DFT results

Formula & Space group & System & Functional & Remark & Result \\
\hline
YLuAl₂O₆ & P3̄m1 & uniaxially strained by +3.6% along [0001], zero transverse strain & r2SCAN & - & average nearest-neighbor distance 1.962 angstrom; shortest center-to-vertex distance in the Al coordination polyhedron 1.859 angstrom; d$_{max}$ from Al to its first coordination shell 1.971 angstrom \\
tungsten disulfide (WS$_2$) & - & two-dimensional crystal, +1% biaxial strain in its plane & PBEsol & - & average nearest-neighbor distance 2.406 angstrom; out-of-plane distance between the outermost atoms 3.114 angstrom; shortest center-to-vertex distance in the W coordination polyhedron 2.406 angstrom; d$_{max}$ from W to its first coordination shell 2.406 angstrom \\
Zr$_2$Ti$_2$CoPt & C2/m & +2% biaxial strain in the (100) plane, other dimensions held & PBEsol & - & average nearest-neighbor distance 2.691 angstrom; shortest center-to-vertex distance in the Co coordination polyhedron 2.567 angstrom; d$_{max}$ from Co to its first coordination shell 2.689 angstrom \\
orthorhombic lead hafnate & Pbam & +1% uniaxial strain along [010], other dimensions held & PBE & - & average nearest-neighbor distance 2.166 angstrom; shortest center-to-vertex distance in the Hf coordination polyhedron 2.049 angstrom; d$_{max}$ from Hf to its first coordination shell 2.193 angstrom \\
ordered GeS$_{0.5}$Se$_{0.5}$ & - & two-dimensional crystal, -1.2% biaxial strain in its plane & PBE & - & average nearest-neighbor distance 2.468 angstrom; out-of-plane distance between the outermost atoms 2.510 angstrom; shortest center-to-vertex distance in the S coordination polyhedron 2.403 angstrom; d$_{max}$ from S to its first coordination shell 2.510 angstrom \\
Ti$_2$Mo$_2$CN & I-4m2 & +2.4% biaxial strain in the (100) plane, other dimensions held & PBE & - & average nearest-neighbor distance 2.039 angstrom; shortest center-to-vertex distance in the N coordination polyhedron 2.059 angstrom; d$_{max}$ from N to its first coordination shell 2.175 angstrom \\
GeBi$_2$Se$_2$Te$_2$ & - & two-dimensional crystal & PBE & - & average nearest-neighbor distance 2.926 angstrom; out-of-plane distance between the outermost atoms 10.97 angstrom; length of lattice vector a 4.237 angstrom; mean distance between the bismuth site and the 6 closest atoms 3.074 angstrom \\
CdSnAl$_4$O$_8$ & F-43m & on the lattice of CdZnAl4O8 & PBE & - & average nearest-neighbor distance 1.950 angstrom; mean distance between the tin site and the 4 closest atoms 2.127 angstrom \\
ordered AsSbSe$_{0.5}$Te$_{2.5}$ & Pm & +1% biaxial strain in the (001) plane, other dimensions held & PBE+D3(BJ) & - & average nearest-neighbor distance 2.852 angstrom; shortest center-to-vertex distance in the As coordination polyhedron 2.566 angstrom; d$_{max}$ from As to its first coordination shell 3.120 angstrom \\
α-quartz germania & - & - & LDA & doubtful & average nearest-neighbor distance 1.755 angstrom \\
BeBrCl & Pbam & -3% uniaxial strain along [001], other dimensions held & PBE+D3(BJ) & - & average nearest-neighbor distance 2.072 angstrom; shortest center-to-vertex distance in the Br coordination polyhedron 2.178 angstrom; d$_{max}$ from Br to its first coordination shell 2.178 angstrom \\
aluminum arsenide (AlAs) & - & on the lattice of AlP & r2SCAN & - & average nearest-neighbor distance 2.370 angstrom; mean distance between the arsenic site and the 4 closest atoms 2.370 angstrom \\
Pb$_2$CaMoO$_6$ & Fm-3m & on the lattice of Ba2CaMoO6 & PBEsol & - & average nearest-neighbor distance 2.159 angstrom; mean distance between the lead site and the 12 closest atoms 2.955 angstrom \\
Ti$_2$TaWCo$_8$ & R3m & +2% biaxial strain in the (0001) plane, other dimensions held & PBE & - & average nearest-neighbor distance 2.484 angstrom; shortest center-to-vertex distance in the Ta coordination polyhedron 2.745 angstrom; d$_{max}$ from Ta to its first coordination shell 2.974 angstrom \\
orthorhombic BTO & - & +1.5% biaxial strain in the (010) plane, other dimensions held & PBEsol & - & average nearest-neighbor distance 2.074 angstrom; shortest center-to-vertex distance in the Ba coordination polyhedron 2.779 angstrom; d$_{max}$ from Ba to its first coordination shell 2.979 angstrom \\
gallium phosphide (GaP) & - & on the lattice of GaAs & r2SCAN & - & average nearest-neighbor distance 2.454 angstrom; mean distance between the phosphorus site and the 4 closest atoms 2.454 angstrom \\
Ta3NbSe8 & - & sheet & LDA & - & average nearest-neighbor distance 2.533 angstrom; out-of-plane distance between the outermost atoms 3.473 angstrom; length of lattice vector a 3.401 angstrom; unit-cell edge length b 11.74 angstrom; mean distance between the niobium site and the 6 closest atoms 2.598 angstrom \\
lead hafnium ruthenium oxide (Pb₂HfRuO₆) & I4/m & (110) biaxial strain, ε_∥ = +2.4%, ε_⊥ = 0 & PBEsol & - & average nearest-neighbor distance 2.138 angstrom; shortest center-to-vertex distance in the Hf coordination polyhedron 2.055 angstrom; d$_{max}$ from Hf to its first coordination shell 2.107 angstrom \\
TiNbAlC & P-3m1 & +3.6% uniaxial strain along [0001], other dimensions held & r2SCAN & - & average nearest-neighbor distance 2.354 angstrom; shortest center-to-vertex distance in the Ti coordination polyhedron 2.124 angstrom; d$_{max}$ from Ti to its first coordination shell 2.124 angstrom \\
V$_6$SiAs & Pm-3 & -1.5% uniaxial strain along [001], other dimensions held & r2SCAN & - & average nearest-neighbor distance 2.369 angstrom; shortest center-to-vertex distance in the Si coordination polyhedron 2.588 angstrom; d$_{max}$ from Si to its first coordination shell 2.613 angstrom \\
InGaO$_3$ & R3c & +2% biaxial strain in the (10-10) plane, other dimensions held & PBEsol & - & average nearest-neighbor distance 1.995 angstrom; shortest center-to-vertex distance in the In coordination polyhedron 2.137 angstrom; d$_{max}$ from In to its first coordination shell 2.270 angstrom \\
TaWN$_2$ & Imm2 & +2.25% shear strain between [100] and [001] & PBE & - & average nearest-neighbor distance 2.204 angstrom; shortest center-to-vertex distance in the W coordination polyhedron 2.204 angstrom; d$_{max}$ from W to its first coordination shell 2.242 angstrom \\
CdSeMoO$_6$ & - & two-dimensional crystal, -1.5% biaxial strain in its plane & r2SCAN & - & average nearest-neighbor distance 1.804 angstrom; out-of-plane distance between the outermost atoms 7.954 angstrom; shortest center-to-vertex distance in the Cd coordination polyhedron 2.203 angstrom; d$_{max}$ from Cd to its first coordination shell 2.203 angstrom \\
InGe$_2$TaTe$_8$ & Cm & +1.5% uniaxial strain along [010], other dimensions held & PBE+D3(BJ) & - & average nearest-neighbor distance 2.758 angstrom; shortest center-to-vertex distance in the In coordination polyhedron 2.834 angstrom; d$_{max}$ from In to its first coordination shell 2.995 angstrom \\